Calculated properties

With PBEsol, we obtain for Zr8CN2 (space group C2/m) a bulk elastic modulus of 141 GPa.
Calculations on AgZnAlSe$_{3}$ (space group P1) with HSE06 yield a bulk elastic modulus of 58 GPa.
Calculations on ZrFe$_{4}$SiGe (space group Cmmm) with MACE-MPA-0 (machine-learned potential) yield a bulk elastic modulus of 162 GPa.
With PET-OMAD-S (machine-learned potential), we obtain for Sc$_{12}$Ir$_{2}$Te$_{3}$Se (space group P$\bar{6}$) a bulk elastic modulus of 77 GPa.
Calculations on Sr$_{4}$Al$_{2}$Ge$_{2}$AsP (space group Pm) with MACE-MPA-0 (machine-learned potential) yield a bulk elastic modulus of 34 GPa.
Calculations on ScAlTe$_{3}$ (space group R$\bar{3}$) with SevenNet-l3i5 (machine-learned potential) yield a bulk elastic modulus of 35 GPa.
Calculations on Nb$_{2}$WGe$_{2}$ (space group P4/mbm) with MACE-MPA-0 (machine-learned potential) yield a bulk elastic modulus of 205 GPa.
With PET-MAD-S 1.6 (machine-learned potential), we obtain for GaPt$_{3}$Ag$_{12}$ (space group Im$\bar{3}$m) a bulk elastic modulus of 103 GPa.
With PBEsol, we obtain for Sn$_{2}$Si$_{5}$C$_{4}$Ge$_{3}$ (space group Cm) a bulk elastic modulus of 120 GPa.
Calculations on RuPd$_{3}$SiGe$_{3}$ (space group Pm) with PET-MAD-S 1.6 (machine-learned potential) yield a bulk elastic modulus of 125 GPa.
With r2SCAN, we obtain for HfTi2Pt2NiAl3 (space group Amm2) a bulk elastic modulus of 167 GPa.
With PBEsol, we obtain for RaRhF$_{6}$ (space group R$\bar{3}$m) a bulk elastic modulus of 52 GPa.